Within r2SCAN with spin–orbit coupling, electrons in orthorhombic Sr2GeSe4 (Ama2) is found to have a (PF/τ)_max (300 K) of 2.7 ×10¹⁰ W/(m K² s), a (PF/τ)_max (600 K) of 7.0 ×10¹⁰ W/(m K² s) and a (PF/τ)_max (900 K) of 11 ×10¹⁰ W/(m K² s).
CuFeCr4S8 (F-43m) was studied in r2SCAN+U and HSE06, where its frequency of the strongest IR mode equals 341 cm^-1, its intensity of the strongest IR band equals 1908 km/mol, its total integrated IR intensity equals 4362 km/mol and its maximum polar LO phonon wavenumber equals 381 cm^-1.
Electrons in NaSn(C2O4)F·H2O (P-1) was studied in HSE06 with spin–orbit coupling, where its thermoelectric power at 900 K and a carrier density of 1e+18 cm⁻³ equals -775 μV K⁻¹, its thermoelectric power at 900 K and a carrier density of 1e+19 cm⁻³ equals -576 μV K⁻¹, its thermoelectric power at 900 K and a carrier density of 1e+20 cm⁻³ equals -377 μV K⁻¹ and its thermoelectric power at 900 K and a carrier density of 1e+21 cm⁻³ equals -174 μV K⁻¹.
Within r2SCAN+rVV10 and r2SCAN, tetragonal ordered Mg0.5Cd0.5Se (P-4m2) is found to have a dominant Raman mode frequency of 59 cm^-1, a Raman peak area percent (strongest line) of 88, a scattering efficiency of the most intense Raman band of 520 ×10⁻⁹ per cm per sr, a Raman scattering efficiency integrated over the whole spectrum of 590 ×10⁻⁹ per cm per sr and an average high-frequency dielectric constant ε∞ of 5.18.
Within r²SCAN, AgInS2 (Pna21) is found to have a constant-volume specific heat (Cv, 298 K) of 0.322 kJ/(kg K).
monoclinic Ca2BiScO6 (P2_1/c) was studied in r²SCAN, where its square root of the per-axis mean-square displacement (MSD) of Ca at 0 K equals 0.049 angstrom, its square root of the per-axis mean-square displacement (MSD) of Bi at 0 K equals 0.026 angstrom, its square root of the per-axis mean-square displacement (MSD) of Sc at 0 K equals 0.040 angstrom and its square root of the per-axis mean-square displacement (MSD) of O at 0 K equals 0.059 angstrom.
trigonal CuMn2F9 (P-3m1) was studied in r2SCAN+U, where its shortest Mn–F distance equals 1.84 angstrom and its shortest Cu–F distance equals 1.94 angstrom.
Au3SbS3 (R3c) was studied in r²SCAN, where its maximum longitudinal piezoelectric modulus e equals 0.79 C/m2, its highest longitudinal piezoelectric charge constant d equals 12.7 pC/N, its maximum piezoelectric strain constant in shear equals 16.1 pC/N, its absolute value of the hydrostatic piezoelectric charge coefficient equals 17.6 pC/N, its effective g33 along the optimum direction equals 110 mV m/N and its largest electromechanical coupling k_t² equals 10.5 %.
Holes in hexagonal disodium peroxide (P-62m) was studied in HSE06 with spin–orbit coupling, where its thermoelectric power at 300 K and a carrier density of 1e+18 cm⁻³ equals 708 μV K⁻¹, its thermoelectric power at 300 K and a carrier density of 1e+19 cm⁻³ equals 510 μV K⁻¹, its thermoelectric power at 300 K and a carrier density of 1e+20 cm⁻³ equals 315 μV K⁻¹ and its thermoelectric power at 300 K and a carrier density of 1e+21 cm⁻³ equals 136 μV K⁻¹.
Within r²SCAN, Lu2Cu(SO4)2(TeO3)2 (P-1) is found to have an average phonon frequency of the Lu atoms of 128 cm^-1, an average phonon frequency of the Cu atoms of 208 cm^-1, an average phonon frequency of the Te atoms of 183 cm^-1, an average phonon frequency of the S atoms of 690 cm^-1 and an average phonon frequency of the O atoms of 479 cm^-1.
Within r²SCAN, trigonal ZnTiTeO6 (P-31c) is found to have a vibrational Helmholtz energy A_vib at 50 K of 72 meV atom⁻¹, a vibrational Helmholtz energy A_vib at 100 K of 71 meV atom⁻¹, a vibrational Helmholtz energy A_vib at 200 K of 62 meV atom⁻¹, a vibrational Helmholtz energy A_vib at 298 K of 47 meV atom⁻¹, a vibrational Helmholtz energy A_vib at 600 K of -34 meV atom⁻¹ and a vibrational Helmholtz energy A_vib at 1000 K of -196 meV atom⁻¹.
Within r²SCAN, triclinic TmWO4Cl (P-1) (remark: without LO-TO splitting) is found to have a highest optical phonon frequency at Γ of 1004 cm^-1.